Q: What does rSCAN give for BaSiO3 (space group P212121) (+2.4% biaxial strain in the (001) plane)?
A: The onset of strong absorption (10 per μm) is 6.367 eV, the reflectance at 589 nm is 6.949 %, the refractive index at 589 nm is 1.716, the extinction coefficient at 589 nm is 0.000, the refractive index at 193 nm is 2.161 and the extinction coefficient at 193 nm is 0.168.
In the lab, unstrained BaSiO3 (P212121) shows a refractive index of 1.67.